[r2SCAN+D4] SiO2 [C2221, orthorhombic]: static dielectric constant ε0 = 3.9; vs measured: SiO2 (amorphous, fused quartz): static permittivity = 3.78 (at 1 kHz)
[PBEsol] Hf3NbC2N2 [P4/mmm, tetragonal]: ρ(300 K) = 24.2 μΩ·cm
[r2SCAN] In2Ga4PAs5 [Pmm2, orthorhombic] (remark: without LO-TO splitting): highest phonon wavenumber at q = 0 (without LO–TO splitting) = 359 cm⁻¹
[HSE06] ordered Sn0.5Ge2.5Pb2 [R3m, rhombohedral]: DOS near EF (about ±0.2 eV) = 0.086 states/eV per atom
[PET-MAD-S 1.6+D3(BJ) (machine-learned potential)] half-Heusler TiPtGe, uniaxial strain ε = -1% along [111]: atomic volume = 17.2 A^3/atom
[PBEsol] MgCd2ZnS4 [P3m1, trigonal]: atomic volume = 22.8 A^3/atom
[r2SCAN] PbC2Si5 [Cm, monoclinic]: softest optical mode frequency at q = 0 (negative if unstable) = 57.36 cm⁻¹
[HISS] HfMoGe [Pnma, orthorhombic], (010) biaxial strain, ε = -0.5%: DOS near EF (about ±0.4 eV) = 0.284 states/eV per atom, elastic strain energy = 0.682 meV atom⁻¹, mean in-plane stress σ∥ (positive = tensile) = -1.389 GPa